{"formula": "stack of HfO2 (monoclinic, (010) orientation) between TiN(001) electrodes with its oxygen content raised by 3.7 atoms/nm²", "case": "O atom (bonded to 3 Hf at 2.00 to 2.13 Å; 2.8 Å from the defect's centre; 4.2 Å into the monoclinic HfO2(010) from the electrode's outer plane) at F on O's site (2.0 Å into the monoclinic HfO2(010) from the electrode's outer plane) in a stack", "xc": "r2SCAN ΔSCF", "remark": "atoms' shifts narrowly missed their lab check; one small model of the interface; the oxide's binding energies are probably too high", "XPS binding energy of O 1s with respect to the Fermi level, calibrated to a single experimental line [eV]": 530.82}
{"formula": "Ir(111), with a quarter layer of O in fcc hollows (2×2)", "case": "surface O atom (bonded to Ir, and to B of the adsorbate; 0.8 Å above the adsorbate-free surface's top heavy atom) beside reacted B2H6 (split into B2H4 (on Ir and O) and 2 × H (on Ir)), coverage 0.98 per nm²", "xc": "PBEsol ΔSCF on r2SCAN+rVV10 geometries", "remark": "its lab check passed, but had no case like this; other products may be lower", "Fermi-referenced O 1s XPS binding energy calibrated to a single measured peak [eV]": 529.57}
{"formula": "(0001)-oriented hexagonal La2O3 with a hydroxylated surface carrying 10.0 OH sites per nm²", "case": "surface O atom (bonded to H and 2 La, and to Zr of the adsorbate; donating an H bond to O; 0.1 Å above the adsorbate-free surface's top heavy atom) beside the adsorbed product of the step O-H* + ZrCp(NMe2)3 → O-Zr(C5H5)(NMe2)2* + HNMe2, adsorbed at an areal density of 0.83/nm²", "xc": "PBEsol ΔSCF on r2SCAN+rVV10 geometries", "remark": "its lab check passed, but had no case like this; one of several forms of this termination; the surface is metastable, as it has a lower form; the product may have lower forms; a little less sure, as it converged slowly", "O 1s binding energy (referenced to the vacuum level of the adsorbate-free surface, calibrated to one measured line) [eV]": 534.57}
{"formula": "amorphous SiO2 bearing 4.1 OH groups per square nanometer", "case": "surface O atom (bonded to Si, and to Si of the adsorbate; 0.3 Å below the adsorbate-free surface's top heavy atom; one of 2 alike) beside the adsorbed product of the step O-H* + O-SiCl3* → (O)2SiCl2* + HCl (earlier: SiCl4 binds at O-H and loses Cl as HCl), adsorbed at an areal density of 0.69/nm²", "xc": "HSE06 ΔSCF on r2SCAN+rVV10 geometries", "remark": "its lab check passed, but had no case like this; one small patch, and a learned potential made the glass; the surface is metastable, as it has a lower form; the product may have lower forms", "O 1s binding energy (referenced to the vacuum level of the adsorbate-free surface, calibrated to one measured line) [eV]": 538.54, "E_B(O 1s) − E_B(substrate O 1s) [eV]": 0.37}
{"formula": "fluorinated β-Ga2O3(010), with 2.9 terminal F and 8.7 bridging F per nm²", "case": "surface O atom (bonded to 4 Ga; 2.9 Å below the surface's top heavy atom; one of 4 alike)", "xc": "PBEsol ΔSCF on r2SCAN+rVV10 geometries", "remark": "its lab check passed, but had no case like this; the surface is metastable, as it has a lower form", "O 1s photoelectron peak position on a vacuum-referenced binding-energy scale calibrated with one experimental line [eV]": 538.21, "E_B(O 1s) − E_B(substrate O 1s) [eV]": 0.31}
{"formula": "amorphous HfO2 bearing 6.7 OH groups per square nanometer", "case": "O atom (bonded to C and Al, and to Hf of the surface) of intact adsorbed AlMe2(OiPr), adsorbed at an areal density of 0.84/nm²", "xc": "r2SCAN ΔSCF on r2SCAN+rVV10 geometries", "remark": "its lab check passed, but had no case like this; one small patch, and a learned potential made the glass", "O 1s binding energy (referenced to the vacuum level of the adsorbate-free surface, calibrated to one measured line) [eV]": 535.88, "E_B(O 1s) − E_B(substrate O 1s) [eV]": 1.53, "O 1s initial-state shift vs. the substrate line [eV]": 0.66, "O 1s core-level shift from the substrate line (final-state part only) [eV]": 0.87}
{"formula": "amorphous Al2O3 bearing 7.2 OH groups per square nanometer", "case": "surface O atom (bonded to Mo of the adsorbate; 2.0 Å above the adsorbate-free surface's top heavy atom) beside reacted MoF6 (split into F5MoO (with O from the slab, with no bond to the surface) and F (on Al)), adsorbed at an areal density of 0.90/nm²", "xc": "HSE06 ΔSCF on r2SCAN+rVV10 geometries", "remark": "its lab check passed, but had no case like this; one small patch, and a learned potential made the glass; the surface is metastable, as it has a lower form; includes a rearrangement of the slab; other products may be lower; less sure, as electrons probably drifted into a level that the hole pulls down", "O 1s binding energy (referenced to the vacuum level of the adsorbate-free surface, calibrated to one measured line) [eV]": 537.63, "E_B(O 1s) − E_B(substrate O 1s) [eV]": 1.64}
{"formula": "adsorbate-free Rh(111)", "case": "O atom (bonded to 3 Rh of the surface) of adsorbed atomic O, adsorbed at an areal density of 1.01/nm²", "xc": "RPBE ΔSCF on r2SCAN+rVV10 geometries", "Fermi-referenced O 1s XPS binding energy calibrated to a single measured peak [eV]": 529.97}
{"formula": "gaseous 1-dimethylamino-2-propanol (Hdmap)", "case": "O atom (bonded to H and C), isolated, in vacuum", "xc": "r2SCAN ΔSCF on r2SCAN+rVV10 geometries", "O 1s photoelectron peak position on a vacuum-referenced binding-energy scale calibrated with one experimental line [eV]": 537.85, "O 1s binding energy shift relative to O bonded to 2 H in gas-phase H2O [eV]": -2.05, "initial-state contribution to the oxygen 1s chemical shift from oxygen with 2 bonded hydrogen neighbours in H2O vapour [eV]": -0.61, "electronic relaxation part of the oxygen 1s XPS shift, referenced to O attached to 2 H in H2O vapour [eV]": -1.44}
{"formula": "bare TiO2 anatase (101) surface", "case": "O atom (bonded to H and C; donating an H bond to O) of intact adsorbed HCOOH, adsorbed at an areal density of 0.86/nm²", "xc": "PBEsol ΔSCF on r2SCAN+rVV10 geometries", "O 1s binding energy (referenced to the vacuum level of the adsorbate-free surface, calibrated to one measured line) [eV]": 539.12, "E_B(O 1s) − E_B(substrate O 1s) [eV]": 3.45}
{"formula": "gaseous tetrafluorooxotungsten (WOF4)", "case": "O atom (bonded to W), isolated, in vacuum", "xc": "HSE06 ΔSCF on r2SCAN+rVV10 geometries", "remark": "its lab check passed, but lacked some of these elements", "O 1s photoelectron peak position on a vacuum-referenced binding-energy scale calibrated with one experimental line [eV]": 539.81, "O 1s binding energy shift relative to O bonded to 2 H in gas-phase H2O [eV]": -0.09}
{"formula": "ZrO2 on SiO2 (both amorphous)", "case": "mean line of the regular O atoms inside the amorphous SiO2 in a stack", "xc": "PBEsol ΔSCF on HSE06 geometries", "remark": "one small model of the interface; includes this model's interface dipole", "E_B(O 1s) with respect to the VBM of a-ZrO2, calibrated with a single experimental peak [eV]": 530.33}
{"formula": "monoclinic HfO2(010) between W(110) electrodes", "case": "O atom (bonded to 3 Hf at 2.04 to 2.12 Å; 4.3 Å into the monoclinic HfO2(010) from the electrode's outer plane) in a stack", "xc": "r2SCAN ΔSCF", "remark": "atoms' shifts narrowly missed their lab check; one small model of the interface; the oxide's binding energies are probably too high", "XPS binding energy of O 1s with respect to the Fermi level, calibrated to a single experimental line [eV]": 530.64}
{"formula": "clean amorphous InGaZnO4 surface", "case": "surface O atom (bonded to H, Zn, In and Ga; donating an H bond to O; 1.9 Å below the adsorbate-free surface's top heavy atom) beside reacted H2O (split into OH (on Ga and In) and H (on O)), adsorbed at an areal density of 0.86/nm²", "xc": "HSE06 ΔSCF on r2SCAN+rVV10 geometries", "remark": "its lab check passed, but had no case like this; one small patch, and a learned potential made the glass; other products may be lower", "O 1s binding energy (referenced to the vacuum level of the adsorbate-free surface, calibrated to one measured line) [eV]": 537.56, "E_B(O 1s) − E_B(substrate O 1s) [eV]": 1.51}
{"formula": "bare m-ZrO2(001) surface", "case": "surface O atom (bonded to 2 Zr; 0.2 Å below the surface's top heavy atom; one of 8 alike)", "xc": "PBEsol ΔSCF on r2SCAN+rVV10 geometries", "remark": "its lab check passed, but had no case like this; the surface is metastable, as it has a lower form", "O 1s photoelectron peak position on a vacuum-referenced binding-energy scale calibrated with one experimental line [eV]": 535.03, "E_B(O 1s) − E_B(substrate O 1s) [eV]": -0.78}
{"formula": "gaseous trifluoroacetic acid (CF3COOH)", "case": "O atom (bonded to C), isolated molecule", "xc": "r2SCAN ΔSCF on r2SCAN+rVV10 geometries", "O 1s photoelectron peak position on a vacuum-referenced binding-energy scale calibrated with one experimental line [eV]": 539.46, "O 1s binding energy shift relative to O bonded to 2 H in gas-phase H2O [eV]": -0.44, "initial-state contribution to the oxygen 1s chemical shift from oxygen with 2 bonded hydrogen neighbours in H2O vapour [eV]": 0.89, "electronic relaxation part of the oxygen 1s XPS shift, referenced to O attached to 2 H in H2O vapour [eV]": -1.33}
{"formula": "pair of Ru(0001) electrodes separated by amorphous HfO2", "case": "mean line of the regular O atoms 3 to 5.5 Å from the metal in the amorphous HfO2 in a stack", "xc": "PBEsol ΔSCF on r2SCAN geometries", "remark": "one small model of the interface; the stack has a lower, rebuilt form; the oxide's binding energies are probably too high", "XPS binding energy of O 1s with respect to the Fermi level, calibrated to a single experimental line [eV]": 530.46}
{"formula": "adsorbate-free Cu(111)", "case": "O atom (in OS; bonded to S, and to Cu of the surface) of reacted SOCl2 (split into OS (on Cu) and 2 × Cl (on Cu)), adsorbed at an areal density of 1.14/nm²", "xc": "PBEsol ΔSCF on r2SCAN+rVV10 geometries", "remark": "other products may be lower", "Fermi-referenced O 1s XPS binding energy calibrated to a single measured peak [eV]": 529.68}
{"formula": "hydroxylated wurtzite ZnO(0001), with 5.6 bridging OH per nm²", "case": "surface O atom (bonded to 3 Zn, and to Ga of the adsorbate; level with the adsorbate-free surface's top heavy atom) beside the adsorbed product of the step O-H* + GaEt3 → O-GaEt2* + C2H6, coverage 0.92 per nm²", "xc": "r2SCAN ΔSCF on r2SCAN+rVV10 geometries", "remark": "its lab check passed, but had no case like this; the slab has an unscreened polarization field; the slab's own field lowers the top's lines by roughly 0.2 eV against the substrate's; the product may have lower forms", "O 1s binding energy (referenced to the vacuum level of the adsorbate-free surface, calibrated to one measured line) [eV]": 532.54, "E_B(O 1s) − E_B(substrate O 1s) [eV]": -0.73, "O 1s initial-state shift vs. the substrate line [eV]": -0.75}
{"formula": "bare W(110)", "case": "O atom (bonded to C, and to W of the surface) of intact adsorbed CO, coverage 0.88 per nm²", "xc": "PBEsol ΔSCF on r2SCAN+rVV10 geometries", "remark": "its lab check passed, but had no case like this", "Fermi-referenced O 1s XPS binding energy calibrated to a single measured peak [eV]": 531.15}
{"formula": "clean (100) surface of MgO", "case": "O atom (bonded to H and C, and to Mg of the surface; donating an H bond to O) of intact adsorbed EtOH, adsorbed at an areal density of 0.71/nm²", "xc": "HSE06 ΔSCF on r2SCAN+rVV10 geometries", "O 1s binding energy (referenced to the vacuum level of the adsorbate-free surface, calibrated to one measured line) [eV]": 537.30, "E_B(O 1s) − E_B(substrate O 1s) [eV]": 3.60}
{"formula": "(110) surface of molybdenum with a 2×1 superstructure of oxygen in threefold hollows at half-monolayer coverage", "case": "O atom (bonded to H and C, and to 2 Mo of the surface) of intact adsorbed hexafluoroacetylacetone (enol), adsorbed at an areal density of 0.89/nm²", "xc": "r2SCAN ΔSCF on r2SCAN+rVV10 geometries", "remark": "its lab check passed, but had no case like this; at best metastable, as a reacted form is lower", "Fermi-referenced O 1s XPS binding energy calibrated to a single measured peak [eV]": 533.74}
{"formula": "O(2×2)/Ru(0001) surface with hcp-site O at 1/4 ML coverage", "case": "O atom (in C8H10O2Ru; bonded to C, and to Ru of the surface; one of 2 alike) of the adsorbed product of the step Ru(dmbd)(CO)3 → Ru(dmbd)(CO)2* + CO* (dmbd = 2,3-dimethylbutadiene), adsorbed at an areal density of 0.99/nm²", "xc": "r2SCAN ΔSCF on r2SCAN+rVV10 geometries", "remark": "its lab check passed, but had no case like this; the product may have lower forms", "Fermi-referenced O 1s XPS binding energy calibrated to a single measured peak [eV]": 531.02}
{"formula": "monoclinic ZrO2(010) between TiN(001) electrodes with 5.5 more O per nm²", "case": "O atom (bonded to 1 Al at 1.85 Å and 3 Zr at 2.27 to 2.29 Å; bonded to the added Al; 4.4 Å into the monoclinic ZrO2(010) from the electrode's outer plane) at Al on Zr's site (3.4 Å into the monoclinic ZrO2(010) from the electrode's outer plane) in a stack", "xc": "r2SCAN ΔSCF", "remark": "atoms' shifts narrowly missed their lab check; one small model of the interface; includes a wider rearrangement of the stack; atoms move off their sites; the oxide's binding energies are probably too high", "XPS binding energy of O 1s with respect to the Fermi level, calibrated to a single experimental line [eV]": 530.96}